Relaxed structures from a DFT study of the reaction Y* + TaF5(g) → [1 Ta in Y's place, with 2 F adsorbed]* + YF3(g) at a top Y atom (originally bonded to 5 O) on bare bixbyite Y2O3(111)

They can include metastable forms and reference structures, such as a clean host or a free molecule. Learned potentials proposed many of the starting structures, and made any amorphous part.

A slab (F2O72TaY47), relaxed in r2SCAN+rVV10 with the first 40 atoms held:
122
Lattice="14.9658 0 0 -7.4829 12.9608 0 0 0 27.5" pbc="T T F"
O -0.028 6.558 6
O -1.793 9.699 6
O 1.81 9.658 6
O 3.585 6.307 6.317
O -3.818 6.697 6.316
O 0.222 12.912 6.317
O 9.199 3.11 6.449
O 7.665 6.412 6.45
O 10.955 0.029 6.457
O 5.573 3.434 6.451
O 2.027 3.454 6.459
O 9.457 9.473 6.458
Y -0.003 8.639 6.75
Y 7.278 2.026 6.811
Y 9.565 5.29 6.811
Y 5.596 5.64 6.811
Y -1.866 5.791 6.893
Y 3.394 8.45 6.894
Y -1.538 11.675 6.894
Y 11.103 2.109 7.04
Y 3.754 2.286 7.041
Y 1.62 5.534 7.039
Y 7.582 8.562 7.041
Y -3.504 8.785 7.039
Y 1.873 11.597 7.039
Y 0.318 2.337 7.259
Y -5.621 11.512 7.259
Y 5.294 12.068 7.259
O 1.976 0.774 7.368
O 13.301 1.325 7.368
O 7.161 10.857 7.368
O 5.379 0.816 7.641
O 11.563 4.25 7.64
O 5.496 7.889 7.642
O -0.355 4.382 7.806
O 3.86 10.463 7.805
O -3.515 11.071 7.805
O -1.696 7.598 8.076
O 1.743 7.694 8.076
O -0.058 10.624 8.076
O 7.556 2.307 8.965
O 5.683 5.282 8.976
O 9.215 5.398 8.993
O 10.987 1.93 9.206
O 3.642 2.468 9.219
O 7.818 8.557 9.225
O 2.033 12.136 9.323
O 0.263 2.09 9.448
O 2 5.134 9.352
O -4.051 8.638 9.386
O -5.803 11.66 9.447
O 5.519 12.161 9.436
Y 5.584 1.308 9.834
Y 11.051 4.18 9.772
Y 5.805 7.461 9.838
Y 7.178 10.666 9.83
Y 2.125 0.899 9.892
Y 13.112 1.394 9.881
Y 0.002 4.324 10.013
Y 7.433 4.348 9.968
Y -3.755 10.793 10.022
Y 3.741 10.799 10
Y 9.089 1.154 10.115
Y 3.929 4.481 10.206
Y 1.822 7.272 10.229
Y -2.096 7.74 10.225
Y 0.294 10.915 10.198
Y 9.385 7.295 10.257
O 1.997 9.497 10.586
O -1.708 9.931 10.588
O 12.934 3.507 10.669
O -0.28 6.49 10.659
O 5.446 9.47 10.668
O -3.443 12.941 10.702
O 11.348 6.144 10.829
O 7.203 0.062 10.855
O 3.931 6.711 10.867
O 5.82 3.211 11.057
O 9.287 3.394 11.093
O 7.39 6.347 11.067
O 13.067 0.976 12.04
O 1.711 1.105 12.026
O 7.538 10.97 11.96
O 9.505 1.006 12.241
O 0.29 4.153 12.188
O -3.985 10.522 12.249
O 3.656 11.185 12.179
O 3.474 4.282 12.309
O 1.612 7.486 12.545
O 9.579 7.721 12.483
O 0.256 10.706 12.541
O -1.975 7.832 12.704
Y 2.192 9.628 12.821
Y -1.876 10.085 12.771
Y -0.162 6.199 12.903
Ta 9.361 2.988 12.978
Y -1.626 3.096 12.959
Y -3.663 6.344 12.98
Y 5.591 9.978 12.978
Y -3.974 12.866 13.02
Y 3.62 6.454 13.114
Y 0.12 12.878 13.085
Y 5.378 3.379 13.189
Y 7.604 6.582 13.216
Y 9.013 9.928 13.153
Y 14.938 0.02 13.28
Y 11.413 0.077 13.285
Y 1.854 2.982 13.303
O 9.347 4.883 13.406
O 3.987 8.583 13.538
O -1.894 12.188 13.525
O 7.647 2.405 13.577
O -2.001 5.149 13.604
O 5.694 5.523 13.602
O 11.06 2.521 13.665
O 7.239 8.647 13.675
O 3.843 1.977 13.786
O -0.044 2.084 14.049
O -5.71 11.906 14.028
O 5.642 11.923 14.03
F 1.782 5.323 14.203
F 1.961 12.142 14.262

A slab (F2O72TaY47), relaxed in r2SCAN+rVV10 with the first 40 atoms held:
122
Lattice="14.9658 0 0 -7.4829 12.9608 0 0 0 27.5" pbc="T T F"
O -0.028 6.558 6
O -1.793 9.699 6
O 1.81 9.658 6
O 3.585 6.307 6.317
O -3.818 6.697 6.316
O 0.222 12.912 6.317
O 9.199 3.11 6.449
O 7.665 6.412 6.45
O 10.955 0.029 6.457
O 5.573 3.434 6.451
O 2.027 3.454 6.459
O 9.457 9.473 6.458
Y -0.003 8.639 6.75
Y 7.278 2.026 6.811
Y 9.565 5.29 6.811
Y 5.596 5.64 6.811
Y -1.866 5.791 6.893
Y 3.394 8.45 6.894
Y -1.538 11.675 6.894
Y 11.103 2.109 7.04
Y 3.754 2.286 7.041
Y 1.62 5.534 7.039
Y 7.582 8.562 7.041
Y -3.504 8.785 7.039
Y 1.873 11.597 7.039
Y 0.318 2.337 7.259
Y -5.621 11.512 7.259
Y 5.294 12.068 7.259
O 1.976 0.774 7.368
O 13.301 1.325 7.368
O 7.161 10.857 7.368
O 5.379 0.816 7.641
O 11.563 4.25 7.64
O 5.496 7.889 7.642
O -0.355 4.382 7.806
O 3.86 10.463 7.805
O -3.515 11.071 7.805
O -1.696 7.598 8.076
O 1.743 7.694 8.076
O -0.058 10.624 8.076
O 7.556 2.31 8.964
O 5.683 5.281 8.975
O 9.216 5.399 8.993
O 10.988 1.931 9.205
O 3.642 2.467 9.219
O 7.817 8.558 9.227
O 2.034 12.137 9.323
O 0.263 2.09 9.449
O 2 5.132 9.352
O -4.05 8.639 9.386
O -5.803 11.66 9.448
O 5.518 12.16 9.437
Y 5.585 1.308 9.835
Y 11.051 4.181 9.771
Y 5.805 7.462 9.839
Y 7.176 10.666 9.831
Y 2.125 0.9 9.895
Y 13.112 1.394 9.882
Y 0.001 4.324 10.012
Y 7.434 4.349 9.969
Y -3.753 10.794 10.023
Y 3.741 10.802 10.002
Y 9.09 1.154 10.113
Y 3.93 4.479 10.205
Y 1.824 7.267 10.227
Y -2.096 7.741 10.226
Y 0.295 10.916 10.198
Y 9.385 7.296 10.255
O 1.997 9.494 10.583
O -1.706 9.931 10.59
O 12.933 3.509 10.668
O -0.281 6.49 10.658
O 5.444 9.471 10.669
O -3.442 12.942 10.703
O 11.348 6.146 10.828
O 7.203 0.062 10.855
O 3.931 6.71 10.865
O 5.821 3.211 11.058
O 9.287 3.397 11.091
O 7.389 6.347 11.066
O 13.066 0.979 12.041
O 1.71 1.104 12.028
O 7.534 10.972 11.961
O 9.507 1.011 12.236
O 0.289 4.155 12.188
O -3.983 10.522 12.249
O 3.649 11.185 12.184
O 3.475 4.282 12.308
O 1.614 7.479 12.543
O 9.577 7.722 12.482
O 0.263 10.706 12.548
O -1.973 7.832 12.703
Y 2.19 9.615 12.813
Y -1.874 10.087 12.772
Y -0.167 6.201 12.9
Ta 9.363 2.99 12.976
Y -1.627 3.096 12.96
Y 11.299 6.342 12.979
Y 5.589 9.979 12.981
Y -3.974 12.867 13.022
Y 3.624 6.449 13.114
Y 0.124 12.882 13.089
Y 5.379 3.379 13.189
Y 7.605 6.585 13.215
Y 9.013 9.93 13.152
Y 14.937 0.024 13.281
Y 11.409 0.078 13.289
Y 1.853 2.987 13.308
O 9.352 4.888 13.403
O 3.988 8.579 13.537
O -1.892 12.191 13.523
O 7.649 2.408 13.577
O -2.005 5.149 13.604
O 5.695 5.523 13.604
O 11.06 2.524 13.665
O 7.241 8.65 13.677
O 3.843 1.979 13.787
O -5.71 11.906 14.028
O 5.639 11.925 14.032
O -0.042 2.086 14.052
F 1.788 5.313 14.205
F 1.957 12.186 14.281

A slab (F2O72TaY47), relaxed in r2SCAN+rVV10 with the first 40 atoms held:
122
Lattice="14.9658 0 0 -7.4829 12.9608 0 0 0 27.5" pbc="T T F"
O -0.028 6.558 6
O -1.793 9.699 6
O 1.81 9.658 6
O 3.585 6.307 6.317
O -3.818 6.697 6.316
O 0.222 12.912 6.317
O 9.199 3.11 6.449
O 7.665 6.412 6.45
O 10.955 0.029 6.457
O 5.573 3.434 6.451
O 2.027 3.454 6.459
O 9.457 9.473 6.458
Y -0.003 8.639 6.75
Y 7.278 2.026 6.811
Y 9.565 5.29 6.811
Y 5.596 5.64 6.811
Y -1.866 5.791 6.893
Y 3.394 8.45 6.894
Y -1.538 11.675 6.894
Y 11.103 2.109 7.04
Y 3.754 2.286 7.041
Y 1.62 5.534 7.039
Y 7.582 8.562 7.041
Y -3.504 8.785 7.039
Y 1.873 11.597 7.039
Y 0.318 2.337 7.259
Y -5.621 11.512 7.259
Y 5.294 12.068 7.259
O 1.976 0.774 7.368
O 13.301 1.325 7.368
O 7.161 10.857 7.368
O 5.379 0.816 7.641
O 11.563 4.25 7.64
O 5.496 7.889 7.642
O -0.355 4.382 7.806
O 3.86 10.463 7.805
O -3.515 11.071 7.805
O -1.696 7.598 8.076
O 1.743 7.694 8.076
O -0.058 10.624 8.076
O 7.555 2.289 8.98
O 5.661 5.26 8.973
O 9.205 5.36 8.986
O 10.989 1.936 9.221
O 3.641 2.484 9.22
O 7.808 8.564 9.212
O -4.062 8.644 9.346
O 2.024 12.113 9.348
O 0.269 2.098 9.449
O 2.016 5.127 9.363
O -5.812 11.666 9.431
O 5.519 12.154 9.452
Y 2.132 0.879 9.833
Y 5.587 1.304 9.836
Y 11.058 4.208 9.804
Y 5.836 7.47 9.807
Y 13.106 1.393 9.894
Y 7.194 10.664 9.878
Y 0.014 4.315 10.011
Y 7.43 4.336 9.971
Y -3.757 10.794 10.008
Y 3.737 10.783 10.013
Y 9.096 1.137 10.145
Y 3.932 4.475 10.234
Y 1.832 7.262 10.217
Y 9.38 7.282 10.211
Y -2.129 7.759 10.196
Y 0.253 10.882 10.228
O -0.258 6.507 10.572
O 1.981 9.462 10.65
O -1.753 9.945 10.61
O -2.006 3.522 10.687
O 5.453 9.457 10.685
O -3.449 12.956 10.667
O 3.958 6.736 10.826
O 7.192 0.039 10.87
O 11.332 6.182 10.857
O 7.356 6.319 11.038
O 5.775 3.222 11.08
O 9.284 3.395 11.111
O 1.68 1.053 11.967
O 7.57 10.936 12.01
O 13.044 0.998 12.052
O 0.319 4.227 12.242
O -4.032 10.596 12.185
O 3.65 11.188 12.179
O 9.473 0.999 12.283
O 9.465 7.719 12.339
O 3.406 4.379 12.411
O -1.884 7.823 12.514
O 0.193 10.64 12.577
O 1.662 7.351 12.7
Y -0.297 6.303 12.76
Y 2.182 9.658 12.871
Y -2.017 10.035 12.858
Ta 9.349 3.026 13.002
Y -1.658 3.145 12.98
Y 3.823 6.574 13
Y 5.654 9.995 12.994
Y -3.978 12.828 12.986
Y -3.682 6.611 13.084
Y 0.096 12.815 13.089
Y 1.839 2.837 13.166
Y 5.384 3.383 13.213
Y 7.647 6.591 13.187
Y 11.4 0.083 13.28
Y 9.144 9.85 13.296
Y 7.451 12.934 13.282
O 9.338 4.91 13.43
O -1.925 12.17 13.535
O 7.624 2.449 13.586
O -2.064 5.227 13.576
O 5.731 5.531 13.594
O 4.012 8.646 13.553
O 3.834 1.966 13.723
O 11.05 2.531 13.674
O 7.265 8.637 13.733
O -0.036 2.087 14.019
O -5.694 11.926 14.041
O 5.634 11.936 14.043
F -3.817 8.702 14.229
F 1.956 12.009 14.228
